bare Al(111), surface Al atom (bonded to 6 Al, and to F of the adsorbate; 0.4 Å above the adsorbate-free surface's top heavy atom) beside reacted CF2 (split into CF (on Al) and F (on Al)), coverage 0.91 per nm² by r2SCAN+rVV10 (remark: other products may be lower) => shortest Al–Al bond 2.81 angstrom, maximum bond distance r_max(Al–Al) 2.88 angstrom, bond length between surface Al and adsorbate F 1.68 angstrom